BaPbTi$_2$O$_6$ [Amm2], pressure: 6 GPa
functional: PBEsol
electron effective mass: 0.65 mₑ

ZrGeN$_2$ [R-3m]
functional: revPBE
formation energy: -0.62 eV/atom

ordered Sn$_{0.5}$Ge$_{0.5}$ [Pmma], +1.6% strain along [100], no Poisson relaxation
functional: GFN1-xTB (tight binding)
strain energy E$_s$: 2.125 meV/atom
uniaxial stress σ (positive in tension): 1.329 GPa

MgTiO$_3$ [R-3c]
functional: optB88-vdW
remark: doubtful
electron effective mass: 0.90 mₑ